Computed values

triclinic Hf<sub>2</sub>Ta<sub>5</sub>MoC<sub>6</sub> (P1, no. 1), neutral vacant tantalum site (site 4 of 5), supercell size: 28 atoms, reference: pure elements; MACE-MPA-0 (machine-learned potential); E<sub>f</sub>: 4.75 eV
tetragonal Ba<sub>4</sub>InO (I4<sub>1</sub>/a, no. 88), (001) surface, d<sub>slab</sub> = 18.0 Å; SevenNet-0 (machine-learned potential); surface formation energy: 0.12 J/m^2
monoclinic InAl<sub>2</sub>N<sub>2</sub>As (Cm, no. 8), substitutional carbon on the nitrogen site (site 1 of 4), substituted fraction x = 1/12; HSE03; DOS near E<sub>F</sub> (about ±0.4 eV): 0.051 states/eV per atom
15R-ZnS, substitutional niobium on the zinc site (site 4 of 5), with 6.67% niobium; r²SCAN; lattice constant a: 3.839 Å; unit-cell parameter c: 46.84 Å; ⟨d<sub>NN</sub>⟩ (dopant site, 4-fold coordination): 2.483 Å; change in cell volume per atom: 1.417 %
cubic FeRhPdZn (F-43m, no. 216), (110) surface, d<sub>slab</sub> = 4.2 Å; r2SCAN+rVV10; surface formation energy: 2.04 J/m^2
rhombohedral YAgOSe (R-3m, no. 166), (11-20) surface, d<sub>slab</sub> = 7.9 Å; r²SCAN; electron affinity χ: 3.79 eV
Mg2In3 (R-3m); LDA; DOS near E<sub>F</sub> (about ±0.2 eV): 0.409 states/eV per atom
monoclinic ordered Ta<sub>0.6</sub>Nb<sub>0.4</sub>W (P2/m, no. 10), (110) surface, d<sub>slab</sub> = 7.1 Å; optPBE-vdW (remark: doubtful); DOS near E<sub>F</sub> (about ±0.2 eV): 0.984 states/eV per atom